Calculated properties

monolayer of MoS2, then modified (added O: 5.7 per nm²), recoil ejection of MoO6S from the surface, kick along the outward normal to the group MoO6S as a whole, which has 1 Mo-O bond to the surface and whose Mo lies 2.66 Å below the highest atom, 1.40 nm² cell at 0 K, one trajectory after a recoil of 2.389 eV | r²SCAN molecular dynamics (remark: may be off, as the trajectory didn't conserve energy well) | F_restoring on MoO₆S at t = 38.04 fs: 2.17 eV/Å | F_restoring on MoO₆S at t = 92.04 fs: 1.16 eV/Å | F_restoring on MoO₆S at t = 170.04 fs: 0.08 eV/Å